With r²SCAN+U, we obtain for beta-NiC₂O₄ a maximum magnetic moment on an individual atom of 1.70 μ_B, a μ0M of 0.00 T and a ferromagnetic stabilization energy relative to the lowest competing magnetic order of -18 meV per magnetic atom.

Calculations on GaCrMoO₆ (gallium chromium molybdenum oxide) [P4₂nm, no. 102] with r²SCAN+U yield a maximum magnetic moment on an individual atom of 2.37 μ_B, a μ0M of 0.00 T and a ferromagnetic stabilization energy relative to the lowest competing magnetic order of -4 meV per magnetic atom.

With r2SCAN, we obtain for V₇Nd₈SiO₃₂ [I222, no. 23] (remark: 4f moments left out; the magnetic order is undecided) a maximum magnetic moment on an individual atom of 0.18 μ_B, a μ0M of 0.02 T and a ferromagnetic stabilization energy relative to the lowest competing magnetic order of 0.0 meV per magnetic atom.

With r²SCAN+rVV10, we obtain for CrW₆Mo₇Te₂₈ (chromium tungsten molybdenum telluride) [P6̄, no. 174] a maximum magnetic moment on an individual atom of 2.41 μ_B, a μ0M of 0.00 T and a ferromagnetic stabilization energy relative to the lowest competing magnetic order of -5 meV per magnetic atom.

Calculations on orthorhombic FeB₄ with r2SCAN (remark: the magnetic order is undecided) yield a maximum magnetic moment on an individual atom of 0.13 μ_B, a μ0M of 0.06 T, a Fermi-level spin polarization magnitude of 58 % and a ferromagnetic stabilization energy relative to the lowest competing magnetic order of 1.8 meV per magnetic atom.

With r²SCAN+rVV10, we obtain for intermetallic ZrTaRu₂ [Fm3̄m, no. 225] (remark: the magnetic order is undecided) a maximum magnetic moment on an individual atom of 0.19 μ_B, a μ0M of 0.05 T, a Fermi-level spin polarization magnitude of 40 % and a ferromagnetic stabilization energy relative to the lowest competing magnetic order of 1 meV per magnetic atom.

With r2SCAN, we obtain for GdLa₃O₄Cl₄ [Pmm2, no. 25] (remark: the magnetic order is undecided) a maximum magnetic moment on an individual atom of 6.86 μ_B, a μ0M of 0.00 T and a ferromagnetic stabilization energy relative to the lowest competing magnetic order of 0.0 meV per magnetic atom.

Calculations on TlFe7Mo12O48 [P1] with r²SCAN+U (remark: the magnetic order is undecided) yield a maximum magnetic moment on an individual atom of 4.04 μ_B, a μ0M of 0.05 T and a ferromagnetic stabilization energy relative to the lowest competing magnetic order of -5 meV per magnetic atom.